Calculated properties

DFT (PBEsol) predicts that Sn4TiO6 [P-42_1c, no. 114] has a D_calc of 4.77 g/cm^3 and a ΔE vs. competing phases of 38 meV per atom.

r2SCAN meta-GGA gives Be8Cu4Ir4H [Pmm2, no. 25] (no spin) a volume per atom of 9.8 A^3/atom.

HSE06 hybrid DFT predicts that La7Cu16InO32 [P2] has a volume per atom of 11.8 A^3/atom.

r2SCAN meta-GGA predicts that the (11-20) surface of RhTe [P63/mmc] has a γ_surf of 0.43 J/m2.

r2SCAN meta-GGA predicts that a (111)-oriented ZrSc3N surface [Pm-3m, no. 221] has a work function Φ of 3.72 eV.

r2SCAN meta-GGA gives a (112)-oriented AlInAu2Th surface [P4/nmm, no. 129] (remark: on (112), N next to Th, H to Al, Au and Th) a final-state energy for NH3 dissociation onto adjacent sites (r2SCAN) of -1.13 eV.

r2SCAN meta-GGA gives layered CrLiO2 a formation enthalpy of -2.43 eV/atom.

r2SCANh gives PbCd15Ge8Si8P32 [P-4, no. 81] a bandgap calculated with spin–orbit coupling (SOC) of 1.07 eV and a D_calc of 4.36 g/cm^3.

DFT-LDA predicts that a (132)-oriented ScLa5 surface [Cmcm, no. 63] has a γ_surf of 0.95 J/m2.

r2SCAN meta-GGA gives a (210)-oriented InY3N surface [Pm-3m, no. 221] a γ_surf of 1.49 J/m2.

r2SCAN+rVV10 gives InBiBa2Se5 [Pnma, no. 62] a formation enthalpy of -1.41 eV/atom.

r2SCAN meta-GGA gives Mo3CaSe4 [P-1, no. 2] a magnetic moment of 0.00 μB/atom.